Computed values

## Na2GeO3 (Cmc21)
Boltzmann equation in r2SCAN results
fraction of the phonon thermal conductivity carried by interband tunneling at 300 K (r2SCAN BTE): 8.00 %
κL,max/κL,min at 300 K (r2SCAN, BTE): 1.43
lowest directional κL at 300 K (r2SCAN, phonon BTE): 4.31 W m-1 K-1
⟨Γ/ω⟩ (phonon BTE, r2SCAN, 300 K): 2.70 %
average lattice thermal conductivity at 300 K (r2SCAN): 5 W m-1 K-1

## MgTe4Y2 (Fd-3m)
Boltzmann equation in r2SCAN results
fraction of the phonon thermal conductivity carried by interband tunneling at 300 K (r2SCAN BTE): 3.15 %
κL,max/κL,min at 300 K (r2SCAN, BTE): 1.00
lowest directional κL at 300 K (r2SCAN, phonon BTE): 3.87 W m-1 K-1
⟨Γ/ω⟩ (phonon BTE, r2SCAN, 300 K): 1.12 %
average lattice thermal conductivity at 300 K (r2SCAN): 3.87 W m-1 K-1

## pyrite-type MgSe2
Boltzmann equation in r2SCAN results
fraction of the phonon thermal conductivity carried by interband tunneling at 300 K (r2SCAN BTE): 2.38 %
κL,max/κL,min at 300 K (r2SCAN, BTE): 1.00
lowest directional κL at 300 K (r2SCAN, phonon BTE): 6.42 W m-1 K-1
⟨Γ/ω⟩ (phonon BTE, r2SCAN, 300 K): 1.27 %
average lattice thermal conductivity at 300 K (r2SCAN): 6.4 W m-1 K-1

## SSiTe (P2_1/c)
Boltzmann equation in r2SCAN+rVV10 results
fraction of the phonon thermal conductivity carried by interband tunneling at 300 K (r2SCAN BTE): 2.99 %
⟨Γ/ω⟩ (phonon BTE, r2SCAN, 300 K): 1.29 %

## aragonite-type lanthanum orthoborate
Boltzmann equation in r2SCAN results
fraction of the phonon thermal conductivity carried by interband tunneling at 300 K (r2SCAN BTE): 7.34 %
κL,max/κL,min at 300 K (r2SCAN, BTE): 1.03
lowest directional κL at 300 K (r2SCAN, phonon BTE): 4.04 W m-1 K-1
⟨Γ/ω⟩ (phonon BTE, r2SCAN, 300 K): 2.28 %
mean κ_lat at T = 300 K obtained by solving the phonon Boltzmann equation with r2SCAN force constants: 4.10 W m-1 K-1
average lattice thermal conductivity at 300 K for a grain size of 20 nm (r2SCAN): 2.24 W m-1 K-1

## Li2CdGeO4 (Pmn21)
Boltzmann equation in r2SCAN results
fraction of the phonon thermal conductivity carried by interband tunneling at 300 K (r2SCAN BTE): 4.00 %
κL,max/κL,min at 300 K (r2SCAN, BTE): 2.43
lowest directional κL at 300 K (r2SCAN, phonon BTE): 4.25 W m-1 K-1
⟨Γ/ω⟩ (phonon BTE, r2SCAN, 300 K): 1.70 %
average lattice thermal conductivity at 300 K (r2SCAN): 7 W m-1 K-1

## GeHg2Se4 (I-42m)
Boltzmann equation in r2SCAN results
fraction of the phonon thermal conductivity carried by interband tunneling at 300 K (r2SCAN BTE): 10.67 %
κL,max/κL,min at 300 K (r2SCAN, BTE): 1.09
lowest directional κL at 300 K (r2SCAN, phonon BTE): 0.71 W m-1 K-1
⟨Γ/ω⟩ (phonon BTE, r2SCAN, 300 K): 5.81 %
average lattice thermal conductivity at 300 K (r2SCAN): 0.734 W m-1 K-1

## AgGdTe2 (P-42_1m)
Boltzmann equation in r2SCAN results
fraction of the phonon thermal conductivity carried by interband tunneling at 300 K (r2SCAN BTE): 15.77 %
mean phonon Γ/ω (r2SCAN, 300 K): 6.0 %

## GaGeI (Cmcm)
Boltzmann equation in r2SCAN+rVV10 results
fraction of the phonon thermal conductivity carried by interband tunneling at 300 K (r2SCAN BTE): 0.76 %
κL,max/κL,min at 300 K (r2SCAN, BTE): 13.34
lowest directional κL at 300 K (r2SCAN, phonon BTE): 0.75 W m-1 K-1
⟨Γ/ω⟩ (phonon BTE, r2SCAN, 300 K): 1.11 %
mean κ_lat at T = 300 K obtained by solving the phonon Boltzmann equation with r2SCAN force constants: 5.63 W m-1 K-1
direction-averaged lattice thermal conductivity κL for 20 nm grains at 300 K from dispersion-corrected r2SCAN: 2.42 W m-1 K-1

## AgBe2GaS4 (I-42m)
Boltzmann equation in r2SCAN results
fraction of the phonon thermal conductivity carried by interband tunneling at 300 K (r2SCAN BTE): 1.68 %
κL,max/κL,min at 300 K (r2SCAN, BTE): 1.36
lowest directional κL at 300 K (r2SCAN, phonon BTE): 6.11 W m-1 K-1
mean phonon Γ/ω (r2SCAN, 300 K): 1.0 %
mean κ_lat at T = 300 K obtained by solving the phonon Boltzmann equation with r2SCAN force constants: 7.59 W m-1 K-1

## HgMg2S4Zn (I-42m)
Boltzmann equation in r2SCAN results
fraction of the phonon thermal conductivity carried by interband tunneling at 300 K (r2SCAN BTE): 4.00 %
κL,max/κL,min at 300 K (r2SCAN, BTE): 1.49
lowest directional κL at 300 K (r2SCAN, phonon BTE): 2.88 W m-1 K-1
⟨Γ/ω⟩ (phonon BTE, r2SCAN, 300 K): 2.00 %
average lattice thermal conductivity at 300 K (r2SCAN): 3.82 W m-1 K-1

## AlGaSb2 (P-4m2)
Boltzmann equation in r2SCAN results
fraction of the phonon thermal conductivity carried by interband tunneling at 300 K (r2SCAN BTE): 0.07 %
κL,max/κL,min at 300 K (r2SCAN, BTE): 1.12
lowest directional κL at 300 K (r2SCAN, phonon BTE): 40.40 W m-1 K-1
⟨Γ/ω⟩ (phonon BTE, r2SCAN, 300 K): 0.41 %
average lattice thermal conductivity at 300 K (r2SCAN): 43.6 W m-1 K-1